DFT results

WC predicts that HfGeO4 in Pc (remark: doubtful) has a harmonic mean of the directional hole effective masses of 3.175 m₀.
vdW-DF gives GeSi2N4 in P21/m (+2% biaxial strain in the (001) plane, other dimensions held) a harmonic mean of the directional hole effective masses of 1.116 m₀.
AM05 gives KScHf$_2$O$_6$ in Amm2, orthorhombic a harmonic mean of the directional hole effective masses of 1.753 m₀.
PBEsol gives a nanosheet of ZrHf$_2$S$_6$ a harmonic mean of the directional hole effective masses of 0.239 m₀.
GFN1-xTB (tight binding) predicts that WMoSe4 in P-3m1 (at 6 GPa) has a harmonic mean of the directional hole effective masses of 0.410 m₀.
r2SCAN gives MgGeO$_2$ in C2/m, monoclinic a harmonic mean of the directional hole effective masses of 1.418 m₀.
GLLB-SC gives Sr2ZrTiO6 in P4/mcc (remark: doubtful) a harmonic mean of the directional hole effective masses of 2.421 m₀.
GLLB-SC gives CdZnSSe in Pmm2, orthorhombic (biaxial ε$_∥$ = +0.8%, (001) plane) a harmonic mean of the directional hole effective masses of 0.324 m₀.
PBEsol predicts that ordered In$_{0.25}$Al$_{0.75}$N in C2/m, monoclinic has a harmonic mean of the directional hole effective masses of 0.475 m₀.
PBEsol gives ordered Cs$_{0.5}$Rb$_{0.5}$H in P4/mmm, tetragonal a harmonic mean of the directional hole effective masses of 0.419 m₀, a polycrystalline shear modulus in the Voigt-Reuss-Hill approximation of 11.21 GPa, a Hill Young's modulus E$_H$ of 26.92 GPa, a stiffness matrix element C11 of 48.49 GPa and a stiffness matrix element C12 of -2.02 GPa.
r2SCAN gives Ba$_3$ZrTi$_2$O$_9$ in Amm2, orthorhombic (remark: doubtful) a harmonic mean of the directional hole effective masses of 1.453 m₀.
PBEsol gives Li$_4$BaSe$_2$I$_2$ in P4/mmm, tetragonal a harmonic mean of the directional hole effective masses of 0.715 m₀, a polycrystalline shear modulus in the Voigt-Reuss-Hill approximation of 9.59 GPa, a Hill Young's modulus E$_H$ of 25.31 GPa, a stiffness matrix element C11 of 45.01 GPa and a stiffness matrix element C12 of 22.10 GPa.
LDA gives Ga3PAs2 in P3m1 a harmonic mean of the directional hole effective masses of 0.114 m₀.
PBEsol+SOC predicts that Cs$_2$PdC$_2$ in P-3m1, trigonal (remark: doubtful) has a harmonic mean of the directional hole effective masses of 0.625 m₀.
PBEsol predicts that K2CuAs in Cmcm has a harmonic mean of the directional hole effective masses of 1.778 m₀.
PBE gives Sc$_2$InGaO$_6$ in R3, rhombohedral a harmonic mean of the directional hole effective masses of 1.811 m₀, a polycrystalline shear modulus in the Voigt-Reuss-Hill approximation of 70.28 GPa, a Hill Young's modulus E$_H$ of 185.3 GPa, a stiffness matrix element C11 of 287.8 GPa and a stiffness matrix element C12 of 145.6 GPa.
r2SCAN gives BaFe$_2$TiO$_6$ in R3, rhombohedral (under uniaxial strain of +1% in the [0001] direction) a harmonic mean of the directional hole effective masses of 1.741 m₀, a largest local spin magnetic moment μ$_{spin}$ of 3.952 μB, a strain energy E$_s$ of 0.626 meV atom⁻¹ and an axial stress under uniaxial loading (tensile positive) of 1.991 GPa.
PBEsol predicts that Gd2O2Te in I4/mmm has a harmonic mean of the directional hole effective masses of 0.412 m₀ and a largest local spin magnetic moment μ$_{spin}$ of 6.772 μB.
PBEsol predicts that GeSi$_2$O$_6$ in C2, monoclinic (biaxial ε$_∥$ = +1.6%, (001) plane) (remark: doubtful) has a harmonic mean of the directional hole effective masses of 3.282 m₀.
GLLB-SC gives TiGeSi$_2$N$_4$O$_2$ in P1, triclinic (under uniaxial strain of +2% in the [010] direction) a harmonic mean of the directional hole effective masses of 2.920 m₀.
PBE+D3 gives MgHg$_2$ZnS$_4$ in P3m1, trigonal a harmonic mean of the directional hole effective masses of 0.331 m₀.
PBEsol gives Zr$_3$Ge$_3$N$_8$ in R3, rhombohedral (remark: doubtful) a harmonic mean of the directional hole effective masses of 2.445 m₀.
optB86b-vdW predicts that SnGeSi$_2$O$_8$ in Cmm2, orthorhombic has a harmonic mean of the directional hole effective masses of 1.395 m₀.
revPBE+D3(BJ) predicts that Rb$_2$PbSnCl$_6$ in P4/mmm, tetragonal has a harmonic mean of the directional hole effective masses of 0.138 m₀.
LDA predicts that AgNCO in R3m, rhombohedral has a harmonic mean of the directional hole effective masses of 1.177 m₀.
PBEsol+D3(BJ) predicts that ordered In$_{0.5}$Ga$_{0.5}$Se in R3m, rhombohedral has a harmonic mean of the directional hole effective masses of 0.121 m₀.
LDA predicts that CsInO2 in P63/mmc has a harmonic mean of the directional hole effective masses of 0.851 m₀.
PBEsol predicts that LiZnPO$_4$ in I-4, tetragonal has a harmonic mean of the directional hole effective masses of 2.721 m₀.
RPBE gives a nanosheet of CdF$_2$ (ε = +3.2% along the shortest lattice translation, zero transverse strain) (remark: doubtful) a harmonic mean of the directional hole effective masses of 4.059 m₀.
GFN1-xTB (tight binding) gives B$_2$NP in P3m1, trigonal a harmonic mean of the directional hole effective masses of 0.366 m₀, a polycrystalline shear modulus in the Voigt-Reuss-Hill approximation of 174.3 GPa, a Hill Young's modulus E$_H$ of 412.8 GPa, a stiffness matrix element C11 of 435.3 GPa and a stiffness matrix element C12 of 85.16 GPa.
WC predicts that TiSiC$_2$ in R3m, rhombohedral (+2% biaxial strain parallel to (0001), zero out-of-plane strain) has a harmonic mean of the directional hole effective masses of 1.363 m₀.
r2SCAN gives La$_2$LuAlO$_6$ in C2/m, monoclinic ([001] axis strained by +1.6%, remaining dimensions unchanged) a harmonic mean of the directional hole effective masses of 1.358 m₀, a strain energy E$_s$ of 3.140 meV atom⁻¹ and an axial stress under uniaxial loading (tensile positive) of 5.345 GPa.